Simulation summary

When Ba$_{2}$TeS (P6$_{3}$/mmc) is calculated with r2SCAN+rVV10, the electrons per atom (filled shells, Ba 5p) is 6.0, the band centre from the valence band top (filled shells, Ba 5p) is -12.57 eV, the electrons per atom (filled shells, Te 5s) is 1.9, the band centre from the valence band top (filled shells, Te 5s) is -9.22 eV, the electrons per atom (filled shells, Te 5p) is 5.4 and the band centre from the valence band top (filled shells, Te 5p) is -0.90 eV.